DFT results

RbAg3Se2 (P-3m1), Cl substituting for Se, 1 in 12 by hybrid DFT (HSE06) => substitution energy 0.9 eV
hexagonal Gd2O3 (P-3m1) by B1WC => calculated widest DOS gap near the Fermi level EF 5.104 eV, calculated electronic gap between occupied and empty levels 5.104 eV, maximum spin magnetic moment on a single atom 6.829 μ_B [experiment: Gd2O3 (Ia-3): band gap = 5.3 eV (approximate)]
cubic Ba4SrSn3O12 (Im-3m, no. 229) by DFT (r2SCAN) => N(E) within ~0.4 eV of EF 0.771 states/eV per atom
orthorhombic Rh5Si3(010) surface (Pbam, no. 55), 10.1 Å film by DFT (PBEsol) => E_vac − EF 4.4 eV